DFT results

According to PET-MAD-S 1.6 (machine-learned potential), GaAl₂B₂N₅ (space group Imm2, No. 44) has a Debye temperature ΘD from the average sound velocity of 1023 K.
At the MACE-MPA-0 (machine-learned potential) level, MnBeTe₂ (space group Cm, No. 8) (remark: not the ground state) shows a Debye temperature ΘD from the average sound velocity of 237.8 K.